First-principles data

With r2SCAN+rVV10, we obtain for the reaction O-H* + ZnEt2 → O-ZnEt* + C2H6 (ZnEt2 = diethylzinc) at a full inhibitor layer of butanethiol (bound by BuSH + OH* → C4H9S* + H2O; 3.3 per nm²), less one molecule per cell, on a-HfO2 (6.7 OH/nm²) (simulation cell cross-section 1.19 nm²) (remark: one patch of a glass that a learned potential made) a reacting H···C separation at the transition state of 1.44 Å, a reacting Zn···O separation at the transition state of 2.54 Å, a reacting O···H separation at the transition state of 1.22 Å and a reacting Zn···C separation at the transition state of 2.15 Å.

Calculations on the reaction CoCp(CO)2 → C7H4CoO2* + H* (by C-H scission; CoCp(CO)2 = dicarbonyl(cyclopentadienyl)cobalt) on bare Co(0001) slab (simulation cell cross-section 0.84 nm²) with optB88-vdW//r2SCAN+rVV10 (remark: r2SCAN+rVV10 missed its lab check on barriers) yield an activation energy from the adsorbed state of 0.90 eV and a transition-state energy referenced to the reactants at infinite separation of -1.54 eV.

With transition-state theory on r2SCAN+rVV10, we obtain for tetrakis(dimethylamido)hafnium adsorbed on a full inhibitor layer of benzenethiol (bound by PhSH → C6H5S* + ½ H2; 2.0 per nm²), less one molecule per cell, on bare W(110) slab (simulation cell cross-section 1.48 nm²) (remark: not checked against measurements; with estimated vibrations) an Arrhenius Ea for molecular desorption at 250 °C of 2.41 eV, a log10 of the pre-exponential factor for molecular desorption in s⁻¹ at 250 °C of 23.7, a log10 of the molecular desorption rate constant in s⁻¹ at 150 °C of -5.1, a log10 of the molecular desorption rate constant in s⁻¹ at 250 °C of 0.5 and a log10 of the molecular desorption rate constant in s⁻¹ at 350 °C of 4.2.

With HSE06-D3(BJ)//r2SCAN+rVV10, we obtain for the reaction O-H* + Ru(tmm)(CO)3 → O-Ru(CO)3(tmm·H)* (Ru(tmm)(CO)3 = tricarbonyl(trimethylenemethane)ruthenium) at a full inhibitor layer of phenol (bound by phenol + OH* → C6H5O* + H2O; 4.1 per nm²), less one molecule per cell, on a-SiO2 (4.1 OH/nm²) (simulation cell cross-section 1.45 nm²) (remark: not checked against measurements; one patch of a glass that a learned potential made; the slab has a lower form) a reaction energy before product desorption, relative to the separated reactants of 1.43 eV.

With r2SCAN+rVV10, we obtain for a full inhibitor layer of trimethoxy(propyl)silane (bound by Si(nPr)(OMe)3 → SiC6H15O3* + ½ H2) on distorted bare cubic TaN(100) surface (1.54 nm² supercell, coverage of 1.3 molecules/nm²) (remark: its electronic state is in doubt) an average Si-N distance in the surface bonds of 1.78 Å, an average C-Ta distance in the surface bonds of 2.36 Å, an average O-Ta distance in the surface bonds of 2.18 Å, a mean net Bader charge of the largest adsorbed fragment per molecule of -0.50 e and a change in the cell's dipole moment from the uninhibited surface (positive if its positive end points outward) of 0.74 e Å.

Calculations on the reaction MoCl5 → MoCl4* + Cl* at a full inhibitor layer of trimethoxy(phenyl)silane (bound by SiPh(OMe)3 + H* → SiC8H11O2* + CH4O; 1.8 per nm²) on a-Al2O3 (7.2 OH/nm²) (1.11 nm² surface unit cell, gas-phase pressure of 10 Pa) with transition-state theory on r2SCAN+rVV10 (remark: not checked against measurements; from a constrained structure, not a true saddle; in the adsorbed product the ligand only bridges to the surface; no saddle was found; one patch of a glass that a learned potential made; the product can fall back, so it assumes a further step that takes 1 s; the slab has a lower form; with estimated vibrations) yield a log10 of the net turnover frequency in s⁻¹ at 250 °C, neglecting competing reactions of -4.2, a log10 of the net turnover frequency in s⁻¹ at 400 °C, neglecting competing reactions of -6.4 and a log10 of the net turnover frequency in s⁻¹ at 550 °C, neglecting competing reactions of -7.7.

Calculations on the reaction Ge-H* + MoCl5 → Ge-MoCl4* + HCl on Ge(100)-(2×1), with one H on each dimer atom (1.28 nm² cell) with optB88-vdW//r2SCAN+rVV10 (remark: not checked against measurements) yield a reaction energy before product desorption, relative to the separated reactants of -0.89 eV, a ΔE_rxn (separated reactants → separated products) of -0.64 eV and an E_des of the gaseous product of 0.25 eV.

With transition-state theory on rev-vdW-DF2//r2SCAN+rVV10, we obtain for the reaction Ru(chd)(CO)2* + H2 → RuH(CO)2(chd·H)* on hydroxylated monoclinic ZrO2(-111), with 4.5 bridging OH per nm², carrying the product of Ru(chd)(CO)3 → Ru(chd)(CO)2* + CO (1.33 nm² cell, gas at 10 Pa) (remark: not checked against measurements; other bonds change too; the adsorbed and transition states count from slightly different forms of the surface; the reference surface relaxed to a lower form; the saddle may be that of another motion; with estimated vibrations) a log10 of the rate constant from the adsorbed state in s⁻¹ at 250 °C of 4.6.

With transition-state theory on r2SCAN+rVV10, we obtain for (2,4-dimethylpentadienyl)(ethylcyclopentadienyl)ruthenium adsorbed on a full inhibitor layer of ethanol (bound by EtOH → C2H5O* + ½ H2; 5.7 per nm²), less one molecule per cell, on bare Ru(0001) slab (simulation cell cross-section 1.57 nm²) (remark: not checked against measurements; with estimated vibrations) a log10 of the molecular desorption rate constant in s⁻¹ at 150 °C of 12.5.

With rev-vdW-DF2//r2SCAN+rVV10, we obtain for bis(ethylcyclopentadienyl)ruthenium adsorbed on a full inhibitor layer of butylsilane (bound by SiH3(nBu) → SiC4H11* + ½ H2; 5.6 per nm²), less one molecule per cell, on bare TiN(100) slab (simulation cell cross-section 1.78 nm²) (remark: not checked against measurements) an adsorption energy for molecular (undissociated) adsorption, negative if favourable of -0.56 eV.

Calculations on the reaction Ru(EtCp)2 → C14H17Ru* + H* (by C-H scission, on the surface's metal atoms; Ru(EtCp)2 = bis(ethylcyclopentadienyl)ruthenium) at a full inhibitor layer of aniline (bound by aniline → C6H6N* + ½ H2; 3.9 per nm²) on Mo(110) surface covered by half a monolayer of oxygen on triply coordinated sites in a (2×1) pattern (1.82 nm² surface unit cell, gas-phase pressure of 10 Pa) with transition-state theory on optB88-vdW//r2SCAN+rVV10 (remark: not checked against measurements; with estimated vibrations) yield an Arrhenius activation energy Ea with the adsorbed state as initial state, T = 250 °C of 3.19 eV, a log10 of the rate constant from the adsorbed state in s⁻¹ at 250 °C of -17.2, a log10 of the reverse rate constant in s⁻¹ at 250 °C of 9.2 and a log10 of the reactive sticking probability at 250 °C of -28.2.

With r2SCAN+rVV10, we obtain for the reaction Mo(CO)2(NO)* + H2 → Mo(CO)(NO)(H2)* + CO on Cu2O(100) with 5.6 bridging OH per nm² (a model of copper's native oxide), carrying the product of O-H* + Mo(MeCp)(CO)2(NO) → O-Mo(CO)2(NO)* + MeCpH (simulation cell cross-section 1.43 nm²) (remark: the reference surface relaxed to a lower form; the surface rearranged as it relaxed) a d_Mo-H (new bond, product state) of 1.78 Å.

Calculations on the reaction O-H* + Hf(NEtMe)4 → O-Hf(NEtMe)3* + HNEtMe (Hf(NEtMe)4 = tetrakis(ethylmethylamido)hafnium) on Si(100)-(2×1), with one OH and one H on each dimer, and every OH on the same side of the row (1.18 nm² cell, gas at 10 Pa) with transition-state theory on ωB97M-V//r2SCAN+rVV10 (remark: not checked against measurements; an upper limit) yield an Arrhenius activation energy for desorption of the gaseous product at 250 °C of 0.90 eV and a base-10 logarithm of the product desorption rate constant in s⁻¹ at 250 °C of 10.7.

With transition-state theory on HSE06-D3(BJ)//r2SCAN+rVV10, we obtain for the reaction Ru(C5H5)(CO)2* + H2 → RuH(CO)2* + CpH on amorphous WO3 with 4.1 OH per nm² (a model of tungsten's native oxide), carrying the product of O-H* + RuCpEt(CO)2 → O-Ru(C5H5)(CO)2* + C2H6 (1.46 nm² surface unit cell, gas-phase pressure of 10 Pa) (remark: not checked against measurements; a lower path may exist; one patch of a glass that a learned potential made; the precursor's own reaction is doubtful) a log10 of the rate constant from the adsorbed state in s⁻¹ at 250 °C of -4.7.

Calculations on an inhibitor layer of (dimethylamino)trimethylsilane (bound by SiMe3(NMe2) → SiC5H14N* + ½ H2) on bare Rh(111) slab (0.99 nm² supercell, coverage of 1.0 molecules/nm²) with r2SCAN+rVV10 yield a fraction of surface area covered by the molecules' vdW spheres of 0.44, a diameter of the largest gap in the layer of 4.9 Å and a mean z_top of the molecules above the surface of 5.4 Å.

Calculations on the reaction C4H7O* → C3H7* + CO* at a full inhibitor layer of butanal (bound by butanal → C4H7O* + ½ H2; 5.4 per nm²) on bare Pt(111) slab (simulation cell cross-section 1.67 nm²) with r2SCAN+rVV10 (remark: the reference surface relaxed to a lower form) yield a transition-state distance of the cleaved C-C bond of 2.02 Å and a lower bound on the magnitude of the imaginary vibrational frequency at the transition state of 649 1/cm.

Calculations on the reaction N-H* + MoCp2H2 → N-MoH2(C5H5)* + CpH (MoCp2H2 = bis(cyclopentadienyl)dihydridomolybdenum) at a full inhibitor layer of acetic acid (bound by AcOH + NH2* → C2H3O2* + NH3; 4.3 per nm²) on amorphous Si3N4 with 4.3 NH2 and 4.3 NH per 100 Å² of surface (1.16 nm² surface unit cell, gas-phase pressure of 10 Pa) with transition-state theory on HSE06-D3(BJ)//r2SCAN+rVV10 (remark: not checked against measurements; from a constrained structure, not a true saddle; its edge-sharing tetrahedra may be unusually reactive; one patch of a glass that a learned potential made; other bonds change too; the slab has a lower form; with estimated vibrations) yield a log10 of the net turnover frequency in s⁻¹ at 150 °C, neglecting competing reactions of -34.2, a log10 of the net turnover frequency in s⁻¹ at 250 °C, neglecting competing reactions of -28.0 and a log10 of the net turnover frequency in s⁻¹ at 350 °C, neglecting competing reactions of -23.7.

With r2SCAN+rVV10, we obtain for MoO2Cl2 adsorbed on a full inhibitor layer of (dimethylamino)trimethylsilane (bound by SiMe3(NMe2) + H* → SiC3H9* + C2H7N; 2.3 per nm²), less one molecule per cell, on hydroxylated rutile SnO2(110), with 4.7 terminal OH and 4.7 bridging OH per nm² (1.29 nm² cell) (remark: sensitive to the slab's thickness) a minimum O(molecule)–H(surface) distance of 1.69 Å, a minimum Mo(molecule)–O(surface) distance of 2.21 Å, a height of the precursor Mo atom above the topmost heavy atom of the undisturbed layer of -0.8 Å and an adsorbate net charge from Bader analysis of -0.15 e.

Calculations on the reaction O-H* + Ru(PhEt)(Et-chd) → O-Ru(PhEt)(Et-chd·H)* (Ru(PhEt)(Et-chd) = (1-ethyl-1,4-cyclohexadiene)(ethylbenzene)ruthenium) on a-InGaZnO4 (6.9 OH/nm²) (simulation cell cross-section 1.16 nm²) with HSE06-D3(BJ)//r2SCAN+rVV10 (remark: not checked against measurements; one patch of a glass that a learned potential made; the slab has a lower form) yield a reaction energy before product desorption, relative to the separated reactants of -0.91 eV.

Calculations on the reaction C4H11O3Si* + H2O → Si(nBu)(OH)3 + OH* at a full inhibitor layer of butyltrihydroxysilane (bound by Si(nBu)(OH)3 → SiC4H11O3* + ½ H2; 5.4 per nm²) on bare Cu(111) slab (1.48 nm² surface unit cell, gas-phase pressure of 10 Pa) with transition-state theory on r2SCAN+rVV10 (remark: this method missed its lab check on layers' densities and losses; a higher saddle may lie on the way; a lower path may exist) yield a log10 of the net turnover frequency in s⁻¹ at 150 °C, neglecting competing reactions of -9.1, a log10 of the net turnover frequency in s⁻¹ at 250 °C, neglecting competing reactions of -5.5, a log10 of the net turnover frequency in s⁻¹ at 350 °C, neglecting competing reactions of -3.1 and a log10 of the net turnover frequency in s⁻¹ at 450 °C, neglecting competing reactions of -1.8.